Computed values

crystal	system	theory	remark	result
ZrN(100) slab, initially bare, with Br surface coverage of 4.8 atoms per square nanometre	reaction Br(g) → Br(surface), 0.84 nm² surface cell	RPBE//r²SCAN+rVV10	not checked against measurements	ΔEr averaged over coverage from 0 to this value -3.38 eV
Ge(100)-(2×1) with singly H-capped dimer atoms and 1.6 O/nm² adsorbed	reaction H2O(g) → O(surface) + H2(g), 1.28 nm² surface cell	(RPA+rSE)@PBEsol//r²SCAN+rVV10	r2SCAN+rVV10 missed its lab check on metals; a rebuilt layer, which a real surface needn't reach	ΔEr averaged over coverage from 0 to this value -0.41 eV
initially bare diamond(100), with symmetric dimers (2×1), after adsorbing 4.0 HF per nm²	reaction HF(g) → HF(surface, split or whole), 1.01 nm² cell	rev-vdW-DF2//r²SCAN+rVV10	r2SCAN+rVV10 missed its lab check on metals; r2SCAN+rVV10's magnetism here may be an artefact	ΔEr averaged over coverage from 0 to this value -3.08 eV; mean reaction energy between 1.0 nm⁻² and this coverage -3.08 eV
initially bare Si(111)-(2×2) adatom–rest-atom surface after adsorption of 2.0 HBr per nm²	reaction HBr(g) → HBr(surface, split or whole), 1.53 nm² surface cell	RPBE//r²SCAN+rVV10	r2SCAN+rVV10 missed its lab check on metals; a rebuilt layer, which a real surface needn't reach	ΔEr averaged over coverage from 0 to this value -2.51 eV; mean reaction energy between 0.7 nm⁻² and this coverage -2.53 eV